Relaxed structures from a DFT study of an ordered alloy with Hf on 1 of 16 Cu sites in Cu (Fm-3m); neutral Cu15Hf cell of symmetry Im-3m, in tension along [110]

They can include metastable forms, forms that only their symmetry keeps from distorting, and reference structures, such as a clean host or a free molecule. Many lattices were held, and may come from another functional.

The crystal with its guest (Cu15Hf), relaxed in r2SCAN with the lattice free:
{"group": "Im-3m", "cell": {"a": 7.281}, "sites": [["Cu", "6b", 0, 0, 0.5], ["Cu", "24h", 0, 0.2556, 0.2556], ["Hf", "2a", 0, 0, 0]]}

The crystal with its guest (Cu15Hf), relaxed in r2SCAN with its tensile strain held at 1% and its other strains free:
{"group": "Fmmm", "cell": {"a": 7.215, "b": 10.319, "c": 10.4}, "sites": [["Cu", "4b", 0, 0, 0.5], ["Cu", "8c", 0, 0.25, 0.25], ["Cu", "8h", 0, 0.2446, 0.5], ["Cu", "8i", 0, 0, 0.2549], ["Cu", "32p", 0.2443, 0.1279, 0.3719], ["Hf", "4a", 0, 0, 0]]}

The crystal with its guest (Cu15Hf), relaxed in r2SCAN with its tensile strain held at 2.5% and its other strains free:
{"group": "Fmmm", "cell": {"a": 7.108, "b": 10.352, "c": 10.554}, "sites": [["Cu", "4b", 0, 0, 0.5], ["Cu", "8c", 0, 0.25, 0.25], ["Cu", "8h", 0, 0.2449, 0.5], ["Cu", "8i", 0, 0, 0.2538], ["Cu", "32p", 0.2441, 0.128, 0.3715], ["Hf", "4a", 0, 0, 0]]}

The crystal with its guest (Cu15Hf), relaxed in r2SCAN with its tensile strain held at 5% and its other strains free:
{"group": "Fmmm", "cell": {"a": 6.922, "b": 10.422, "c": 10.812}, "sites": [["Cu", "4b", 0, 0, 0.5], ["Cu", "8c", 0, 0.25, 0.25], ["Cu", "8h", 0, 0.2456, 0.5], ["Cu", "8i", 0, 0, 0.2517], ["Cu", "32p", 0.2435, 0.1282, 0.3709], ["Hf", "4a", 0, 0, 0]]}

The crystal with its guest (Cu15Hf), relaxed in r2SCAN with its tensile strain held at 7.5% and its other strains free:
{"group": "Fmmm", "cell": {"a": 6.684, "b": 10.551, "c": 11.069}, "sites": [["Cu", "4b", 0, 0, 0.5], ["Cu", "8c", 0, 0.25, 0.25], ["Cu", "8h", 0, 0.2467, 0.5], ["Cu", "8i", 0, 0, 0.2495], ["Cu", "32p", 0.2425, 0.1284, 0.3702], ["Hf", "4a", 0, 0, 0]]}

The crystal with its guest (Cu15Hf), relaxed in r2SCAN with its tensile strain held at 3.75% and its other strains free:
{"group": "Fmmm", "cell": {"a": 7.017, "b": 10.386, "c": 10.683}, "sites": [["Cu", "4b", 0, 0, 0.5], ["Cu", "8c", 0, 0.25, 0.25], ["Cu", "8h", 0, 0.2453, 0.5], ["Cu", "8i", 0, 0, 0.2528], ["Cu", "32p", 0.2438, 0.1281, 0.3712], ["Hf", "4a", 0, 0, 0]]}

The crystal with its guest (Cu15Hf), relaxed in r2SCAN with its tensile strain held at 4.37% and its other strains free:
{"group": "Fmmm", "cell": {"a": 6.97, "b": 10.404, "c": 10.747}, "sites": [["Cu", "4b", 0, 0, 0.5], ["Cu", "8c", 0, 0.25, 0.25], ["Cu", "8h", 0, 0.2454, 0.5], ["Cu", "8i", 0, 0, 0.2523], ["Cu", "32p", 0.2437, 0.1281, 0.371], ["Hf", "4a", 0, 0, 0]]}

The crystal with its guest (Cu15Hf), relaxed in r2SCAN with its tensile strain held at 6.75% and its other strains free:
{"group": "Fmmm", "cell": {"a": 6.759, "b": 10.505, "c": 10.992}, "sites": [["Cu", "4b", 0, 0, 0.5], ["Cu", "8c", 0, 0.25, 0.25], ["Cu", "8h", 0, 0.2463, 0.5], ["Cu", "8i", 0, 0, 0.2502], ["Cu", "32p", 0.2429, 0.1283, 0.3704], ["Hf", "4a", 0, 0, 0]]}

The crystal with its guest (Cu15Hf), relaxed in r2SCAN with its tensile strain held at 6% and its other strains free:
{"group": "Fmmm", "cell": {"a": 6.83, "b": 10.467, "c": 10.915}, "sites": [["Cu", "4b", 0, 0, 0.5], ["Cu", "8c", 0, 0.25, 0.25], ["Cu", "8h", 0, 0.246, 0.5], ["Cu", "8i", 0, 0, 0.2508], ["Cu", "32p", 0.2432, 0.1283, 0.3706], ["Hf", "4a", 0, 0, 0]]}

The crystal with its guest (Cu15Hf), relaxed in r2SCAN with its tensile strain held at 5.5% and its other strains free:
{"group": "Fmmm", "cell": {"a": 6.876, "b": 10.446, "c": 10.863}, "sites": [["Cu", "4b", 0, 0, 0.5], ["Cu", "8c", 0, 0.25, 0.25], ["Cu", "8h", 0, 0.2459, 0.5], ["Cu", "8i", 0, 0, 0.2514], ["Cu", "32p", 0.2434, 0.1283, 0.3707], ["Hf", "4a", 0, 0, 0]]}

The crystal with its guest (Cu15Hf), relaxed in PBEsol with the lattice free:
{"group": "Im-3m", "cell": {"a": 7.258}, "sites": [["Cu", "6b", 0, 0, 0.5], ["Cu", "24h", 0, 0.2555, 0.2555], ["Hf", "2a", 0, 0, 0]]}

The crystal with its guest (Cu15Hf), relaxed in PBEsol with its tensile strain held at 1% and its other strains free:
{"group": "Fmmm", "cell": {"a": 7.193, "b": 10.284, "c": 10.367}, "sites": [["Cu", "4b", 0, 0, 0.5], ["Cu", "8c", 0, 0.25, 0.25], ["Cu", "8h", 0, 0.2447, 0.5], ["Cu", "8i", 0, 0, 0.2548], ["Cu", "32p", 0.2445, 0.1278, 0.372], ["Hf", "4a", 0, 0, 0]]}

The crystal with its guest (Cu15Hf), relaxed in PBEsol with its tensile strain held at 2.5% and its other strains free:
{"group": "Fmmm", "cell": {"a": 7.092, "b": 10.31, "c": 10.521}, "sites": [["Cu", "4b", 0, 0, 0.5], ["Cu", "8c", 0, 0.25, 0.25], ["Cu", "8h", 0, 0.245, 0.5], ["Cu", "8i", 0, 0, 0.2537], ["Cu", "32p", 0.2443, 0.1279, 0.3716], ["Hf", "4a", 0, 0, 0]]}

The crystal with its guest (Cu15Hf), relaxed in PBEsol with its tensile strain held at 5% and its other strains free:
{"group": "Fmmm", "cell": {"a": 6.912, "b": 10.37, "c": 10.778}, "sites": [["Cu", "4b", 0, 0, 0.5], ["Cu", "8c", 0, 0.25, 0.25], ["Cu", "8h", 0, 0.2456, 0.5], ["Cu", "8i", 0, 0, 0.2517], ["Cu", "32p", 0.2437, 0.128, 0.3709], ["Hf", "4a", 0, 0, 0]]}

The crystal with its guest (Cu15Hf), relaxed in PBEsol with its tensile strain held at 7.5% and its other strains free:
{"group": "Fmmm", "cell": {"a": 6.693, "b": 10.475, "c": 11.034}, "sites": [["Cu", "4b", 0, 0, 0.5], ["Cu", "8c", 0, 0.25, 0.25], ["Cu", "8h", 0, 0.2466, 0.5], ["Cu", "8i", 0, 0, 0.2495], ["Cu", "32p", 0.2427, 0.1282, 0.3703], ["Hf", "4a", 0, 0, 0]]}

The crystal with its guest (Cu15Hf), relaxed in PBEsol with its tensile strain held at 10% and its other strains free:
{"group": "Fmmm", "cell": {"a": 6.359, "b": 10.74, "c": 11.291}, "sites": [["Cu", "4b", 0, 0, 0.5], ["Cu", "8c", 0, 0.25, 0.25], ["Cu", "8h", 0, 0.2489, 0.5], ["Cu", "8i", 0, 0, 0.2474], ["Cu", "32p", 0.241, 0.1288, 0.37], ["Hf", "4a", 0, 0, 0]]}

The crystal with its guest (Cu15Hf), relaxed in PBEsol with its tensile strain held at 3.75% and its other strains free:
{"group": "Fmmm", "cell": {"a": 7.007, "b": 10.335, "c": 10.649}, "sites": [["Cu", "4b", 0, 0, 0.5], ["Cu", "8c", 0, 0.25, 0.25], ["Cu", "8h", 0, 0.2453, 0.5], ["Cu", "8i", 0, 0, 0.2527], ["Cu", "32p", 0.244, 0.128, 0.3712], ["Hf", "4a", 0, 0, 0]]}

The crystal with its guest (Cu15Hf), relaxed in PBEsol with its tensile strain held at 4.37% and its other strains free:
{"group": "Fmmm", "cell": {"a": 6.959, "b": 10.353, "c": 10.713}, "sites": [["Cu", "4b", 0, 0, 0.5], ["Cu", "8c", 0, 0.25, 0.25], ["Cu", "8h", 0, 0.2455, 0.5], ["Cu", "8i", 0, 0, 0.2522], ["Cu", "32p", 0.2438, 0.128, 0.3711], ["Hf", "4a", 0, 0, 0]]}

The crystal with its guest (Cu15Hf), relaxed in PBEsol with its tensile strain held at 6.25% and its other strains free:
{"group": "Fmmm", "cell": {"a": 6.806, "b": 10.416, "c": 10.906}, "sites": [["Cu", "4b", 0, 0, 0.5], ["Cu", "8c", 0, 0.25, 0.25], ["Cu", "8h", 0, 0.2461, 0.5], ["Cu", "8i", 0, 0, 0.2505], ["Cu", "32p", 0.2432, 0.1281, 0.3705], ["Hf", "4a", 0, 0, 0]]}

The crystal with its guest (Cu15Hf), relaxed in RPBE with the lattice free:
{"group": "Im-3m", "cell": {"a": 7.477}, "sites": [["Cu", "6b", 0, 0, 0.5], ["Cu", "24h", 0, 0.255, 0.255], ["Hf", "2a", 0, 0, 0]]}

The crystal with its guest (Cu15Hf), relaxed in RPBE with its tensile strain held at 1% and its other strains free:
{"group": "Fmmm", "cell": {"a": 7.411, "b": 10.59, "c": 10.68}, "sites": [["Cu", "4a", 0, 0, 0], ["Cu", "8c", 0, 0.25, 0.25], ["Cu", "8h", 0, 0.2452, 0], ["Cu", "8i", 0, 0, 0.2458], ["Cu", "32p", 0.2449, 0.1275, 0.1277], ["Hf", "4b", 0, 0, 0.5]]}

The crystal with its guest (Cu15Hf), relaxed in RPBE with its tensile strain held at 2.5% and its other strains free:
{"group": "Fmmm", "cell": {"a": 7.31, "b": 10.62, "c": 10.838}, "sites": [["Cu", "4a", 0, 0, 0], ["Cu", "8c", 0, 0.25, 0.25], ["Cu", "8h", 0, 0.2455, 0], ["Cu", "8i", 0, 0, 0.2469], ["Cu", "32p", 0.2447, 0.1276, 0.1281], ["Hf", "4b", 0, 0, 0.5]]}

The crystal with its guest (Cu15Hf), relaxed in RPBE with its tensile strain held at 5% and its other strains free:
{"group": "Fmmm", "cell": {"a": 7.125, "b": 10.677, "c": 11.103}, "sites": [["Cu", "4a", 0, 0, 0], ["Cu", "8c", 0, 0.25, 0.25], ["Cu", "8h", 0, 0.2462, 0], ["Cu", "8i", 0, 0, 0.2491], ["Cu", "32p", 0.244, 0.1277, 0.1288], ["Hf", "4b", 0, 0, 0.5]]}

The crystal with its guest (Cu15Hf), relaxed in RPBE with its tensile strain held at 7.5% and its other strains free:
{"group": "Fmmm", "cell": {"a": 6.922, "b": 10.769, "c": 11.367}, "sites": [["Cu", "4a", 0, 0, 0], ["Cu", "8c", 0, 0.25, 0.25], ["Cu", "8h", 0, 0.247, 0], ["Cu", "8i", 0, 0, 0.2514], ["Cu", "32p", 0.243, 0.1279, 0.1294], ["Hf", "4b", 0, 0, 0.5]]}

The crystal with its guest (Cu15Hf), relaxed in RPBE with its tensile strain held at 10% and its other strains free:
{"group": "Fmmm", "cell": {"a": 6.611, "b": 10.986, "c": 11.631}, "sites": [["Cu", "4a", 0, 0, 0], ["Cu", "8c", 0, 0.25, 0.25], ["Cu", "8h", 0, 0.249, 0], ["Cu", "8i", 0, 0, 0.2534], ["Cu", "32p", 0.2414, 0.1283, 0.1297], ["Hf", "4b", 0, 0, 0.5]]}

The crystal with its guest (Cu15Hf), relaxed in RPBE with its tensile strain held at 6.25% and its other strains free:
{"group": "Fmmm", "cell": {"a": 7.031, "b": 10.717, "c": 11.235}, "sites": [["Cu", "4a", 0, 0, 0], ["Cu", "8c", 0, 0.25, 0.25], ["Cu", "8h", 0, 0.2466, 0], ["Cu", "8i", 0, 0, 0.2502], ["Cu", "32p", 0.2436, 0.1278, 0.1291], ["Hf", "4b", 0, 0, 0.5]]}
